Computed values

Within r²SCAN+rVV10, PbGe3 in R-3m is found to have a density of states within about 0.2 eV of the Fermi energy of 0.106 states/eV per atom.
Within r²SCAN+rVV10, TaNb2Ga in P4/mmm is found to have a density of states within about 0.2 eV of the Fermi energy of 0.468 states/eV per atom and a mean Fermi speed of 3.869 10⁵ m/s.
Within r²SCAN+SOC, D019 AlZr3 is found to have a density of states within about 0.2 eV of the Fermi energy of 0.809 states/eV per atom.
Within HSE06 hybrid DFT, Ta2AgCu5 in P4/mmm is found to have a density of states within about 0.2 eV of the Fermi energy of 0.264 states/eV per atom.
FeMg2 in Cmcm was studied in HSE06 hybrid DFT, where its density of states within about 0.2 eV of the Fermi energy equals 0.428 states/eV per atom, its spin polarization near the Fermi level equals -22.45 % and its maximum site-projected spin moment equals 3.137 μB.
Within HSE06 hybrid DFT, Hf2RuPd in Fm-3m is found to have a density of states within about 0.2 eV of the Fermi energy of 0.495 states/eV per atom, a mean Fermi speed of 5.851 10⁵ m/s, an arithmetic mean of the Voigt and Reuss shear moduli of 47.87 GPa, an E_VRH of 132.0 GPa, a c11 of 218.8 GPa and a c12 of 162.7 GPa.
Within r2SCAN meta-GGA, Zr2Sn in P63/mmc (remark: doubtful) is found to have a density of states within about 0.2 eV of the Fermi energy of 0.296 states/eV per atom, an in-plane Drude plasma frequency of 1.181 eV and a product of resistivity and electron mean free path in the ab plane of 114.3 10⁻¹⁶ Ω m².
Sc4GeSe2S in P2/m was studied in DFT (PBEsol), where its density of states within about 0.2 eV of the Fermi energy equals 0.399 states/eV per atom, its arithmetic mean of the Voigt and Reuss shear moduli equals 57.20 GPa, its E_VRH equals 141.6 GPa, its polycrystalline Poisson's ratio ν (Hill average) equals 0.238, its longitudinal sound speed in the polycrystalline material equals 5.898 km/s and its transverse wave speed cT in a polycrystalline solid equals 3.458 km/s.
HfNbCN in P4/mmm was studied in BEEF-vdW, where its density of states within about 0.2 eV of the Fermi energy equals 0.376 states/eV per atom and its mean Fermi speed equals 7.507 10⁵ m/s.
Within HSE06 hybrid DFT, CuP in Cmcm (remark: doubtful) is found to have a density of states within about 0.2 eV of the Fermi energy of 0.281 states/eV per atom and a mean Fermi speed of 8.961 10⁵ m/s.
Cu2Ga2S5 in P-3m1 was studied in v2-sregTM, where its density of states within about 0.2 eV of the Fermi energy equals 0.480 states/eV per atom.
Within r²SCAN+SOC, Mo5As2P3 in P-6m2 is found to have a density of states within about 0.2 eV of the Fermi energy of 0.431 states/eV per atom.
Within DFT-LDA, Sc3Cu2Zn3 in P-62m (keeping the Sc3Pd2Zn3 lattice) is found to have a density of states within about 0.2 eV of the Fermi energy of 0.935 states/eV per atom.
ZrAuZn in I4mm was studied in MS-B86bl, where its density of states within about 0.2 eV of the Fermi energy equals 0.782 states/eV per atom and its mean Fermi speed equals 4.334 10⁵ m/s.
ZrWS2Te2 in P3m1 was studied in r2SCAN meta-GGA, where its density of states within about 0.2 eV of the Fermi energy equals 0.292 states/eV per atom.
Zn4Pt2InAl in P-6m2 was studied in HSE06 hybrid DFT, where its density of states within about 0.2 eV of the Fermi energy equals 0.192 states/eV per atom.
Within optB86b-vdW, SrAu2 in Fd-3m (on the lattice of SrPd2) is found to have a density of states within about 0.2 eV of the Fermi energy of 0.581 states/eV per atom.
Within DFT-LDA, ZrHfMo in P3m1 is found to have a density of states within about 0.2 eV of the Fermi energy of 1.020 states/eV per atom.
Within WC, PdPt in C2/m is found to have a density of states within about 0.2 eV of the Fermi energy of 1.951 states/eV per atom and a mean Fermi speed of 2.893 10⁵ m/s.
Within HSE06 hybrid DFT, NaO3 (sodium ozonide) in P21 (+1% axial strain along [001] at fixed cross-section) (remark: doubtful: it relaxed to a cell whose proportions differ from the given one's by over 8%) is found to have a density of states within about 0.2 eV of the Fermi energy of 0.523 states/eV per atom, a total energy per atom referenced to zero strain of 0.192 meV/atom and a longitudinal stress in uniaxial tension (+) or compression (−) of 0.364 GPa.
Within mBEEF, L12 FePt3 in Pm-3m (remark: not the ground state) is found to have a density of states within about 0.2 eV of the Fermi energy of 0.834 states/eV per atom, a mean Fermi speed of 4.147 10⁵ m/s, a spin polarization near the Fermi level of -21.18 % and a maximum site-projected spin moment of 3.493 μB. As measured, it has an ordered moment of 3.3 μB (for Fe).
Sn2AsSe in R-3m was studied in r2SCAN meta-GGA, where its density of states within about 0.2 eV of the Fermi energy equals 0.510 states/eV per atom, its mean Fermi speed equals 6.989 10⁵ m/s, its Drude plasma energy ħω_p averaged over directions equals 6.047 eV, its in-plane Drude plasma frequency equals 6.208 eV, its unscreened plasma frequency along c equals 5.711 eV and its direction-averaged ρλ equals 11.59 10⁻¹⁶ Ω m².
MgTi2Zr in P4mm was studied in WC, where its density of states within about 0.2 eV of the Fermi energy equals 0.820 states/eV per atom.
Within HISS, TiNbMo4 in P-3m1 is found to have a density of states within about 0.2 eV of the Fermi energy of 0.682 states/eV per atom, an arithmetic mean of the Voigt and Reuss shear moduli of 88.68 GPa, an E_VRH of 237.3 GPa, a c11 of 383.3 GPa, a c12 of 173.3 GPa and a c13 of 202.8 GPa.
TaWSe3S in Pm (biaxially strained by +1.5% in the (001) plane, cell otherwise fixed) was studied in LDA (VWN), where its density of states within about 0.2 eV of the Fermi energy equals 0.497 states/eV per atom.
TiAgCu2 in I4/mmm (keeping the TiRhCu2 lattice) was studied in PBEsol+SOC, where its density of states within about 0.2 eV of the Fermi energy equals 0.828 states/eV per atom and its mean Fermi speed equals 2.493 10⁵ m/s.
Within r2SCAN meta-GGA, TaPt5 in C2/m (+3% isotropic strain within the (001) plane) is found to have a density of states within about 0.2 eV of the Fermi energy of 0.624 states/eV per atom, a total energy per atom referenced to zero strain of 27.87 meV/atom and a mean biaxial stress (tension positive) of 9.279 GPa.
YNiB2 in Amm2 (+2.25% uniaxial strain along [100], other dimensions held) was studied in SCAN+rVV10, where its density of states within about 0.2 eV of the Fermi energy equals 0.547 states/eV per atom, its mean Fermi speed equals 2.900 10⁵ m/s, its total energy per atom referenced to zero strain equals 4.191 meV/atom and its longitudinal stress in uniaxial tension (+) or compression (−) equals 4.167 GPa.
Sr2CuO3 (distrontium cuprate) in Immm (+2% axial strain along [001] at fixed cross-section) was studied in HSE06 hybrid DFT, where its density of states within about 0.2 eV of the Fermi energy equals 0.091 states/eV per atom, its total energy per atom referenced to zero strain equals 3.533 meV/atom and its longitudinal stress in uniaxial tension (+) or compression (−) equals 3.764 GPa.
Within r²SCAN-L, CaScTeSe in R3m is found to have a density of states within about 0.2 eV of the Fermi energy of 0.576 states/eV per atom and a mean Fermi speed of 3.808 10⁵ m/s.
Within DFT-LDA, Ti2Ru4AgAl3 in P4mm is found to have a density of states within about 0.2 eV of the Fermi energy of 0.445 states/eV per atom.
MgLu3O in Pm-3m was studied in r2SCAN meta-GGA (remark: doubtful), where its density of states within about 0.2 eV of the Fermi energy equals 0.475 states/eV per atom.